{"compound": "half-Heusler MgPdSb", "system": "gap: HSE06", "method": "r²SCAN, with independent particles", "thickness giving an optical density (OD) of 3 at a wavelength of 193 nm [nm]": 71, "thin-film refractive index (n) at λ = 193 nm": 1.33, "film extinction coefficient at 193 nm": 1.55}
{"compound": "cubic SiP2", "system": "gap: HSE06", "method": "r²SCAN, with independent particles", "thickness giving an optical density (OD) of 3 at a wavelength of 193 nm [nm]": 31, "thin-film refractive index (n) at λ = 193 nm": 1.45, "film extinction coefficient at 193 nm": 3.41}
{"compound": "Mn2Pd4AlSn", "space_group": "No. 166", "system": "gap: HSE06", "method": "r²SCAN, with independent particles", "thickness giving an optical density (OD) of 3 at a wavelength of 193 nm [nm]": 65, "thin-film refractive index (n) at λ = 193 nm": 1.60, "film extinction coefficient at 193 nm": 1.68}
{"compound": "La2InN", "space_group": "Cmcm", "system": "gap: HSE06", "method": "r²SCAN, with independent particles", "thickness giving an optical density (OD) of 3 at a wavelength of 193 nm [nm]": 68, "thin-film refractive index (n) at λ = 193 nm": 1.29, "film extinction coefficient at 193 nm": 1.63}